First-principles data

* Nb4Ni3PtSi8 (I-42m): DFT-r2SCAN density of states within about 0.4 eV of the Fermi level 0.531 states/eV per atom, energy of mixing from NbNiSi2 and NbPtSi2 in the P4/nmm structure -3.043 meV/atom
* BaSrPd2P2 (P-3m1), (11-20) surface, 8.3 Å film: DFT-r2SCAN mean distance to the nearest neighbour 2.621 Å, distance between the film's outermost nuclei 6.586 Å, shortest distance between two atoms 2.326 Å
* Ni2AuSn (I4/mmm), (101) slab, 13.2 Å film: DFT-r2SCAN density of states within about 0.2 eV of the Fermi level 0.575 states/eV per atom
* MgCdSSe (Cm): DFT-PBEsol formation energy -0.96 eV/atom
* Zr2AgS4 (Fd-3m), Se on the S site, 1 in 32: r2SCAN-L density of states within about 0.4 eV of the Fermi level 0.425 states/eV per atom
* PdCr2Te4 (I4_1/amd), Mn on the Cr site, 1 in 8: DFT-PBEsol density of states within about 0.4 eV of the Fermi level 0.488 states/eV per atom, spin polarisation near the Fermi level 16.99 %, net spin moment of the cell 21.34 μB, largest spin moment on one atom 3.125 μB
* ZrTa2WC4, (11-20) slab, about 8 Å thick, with Hf for the outermost Ta: DFT-HSE06 work function 3.34 eV
* Ir2Ni, (001) slab, about 12 Å thick ({110} on the underlying cubic axes): mBEEF density of states within about 0.2 eV of the Fermi level 1.336 states/eV per atom
* TiMoNi2Al4 (Pmm2), Nb on the Mo site, 1 in 4: DFT-HSE06 density of states within about 0.4 eV of the Fermi level 0.440 states/eV per atom
* theta-Al2O3 (C2/m), H substituting for O (site 1 of 3), 2.78% H: DFT-HSE06 lattice constant a 11.80 Å, lattice constant b 2.902 Å, lattice constant c 5.671 Å, mean distance from the doped site to its 3 nearest neighbours 1.885 Å, change in volume per atom 0.692 %
* CoPtSe4, Ga on the Co site in a sheet, 1 in 6: DFT-PBEsol work function 5.51 eV
* RbNaCdO2 (C2/c), (001) surface, 9.6 Å film: DFT (LDA) (remark: doubtful: it includes the strain energy of another functional's geometry) surface energy 0.65 J/m2
* Au5Zn2Al2 (C2/m), (010) slab, 8.7 Å film: DFT-HSE06 (remark: doubtful: it includes the strain energy of another functional's geometry) surface energy 0.81 J/m2
* PdTi2Ge2 (P4/mbm), (100) slab, 6.4 Å film: DFT-r2SCAN mean distance to the nearest neighbour 2.539 Å, distance between the film's outermost nuclei 5.363 Å, shortest distance between two atoms 2.458 Å
* TaNi7As2 (I4/mmm), neutral Ta-on-Ni antisite (12-fold site), 50-atom cell, from the pure elements: vdW-DF2 (remark: doubtful: it includes the strain energy of another functional's geometry) formation energy 2.01 eV
* ScRhGe (Pnma), (010) slab, 4.1 Å film: DFT-PBEsol density of states within about 0.2 eV of the Fermi level 0.839 states/eV per atom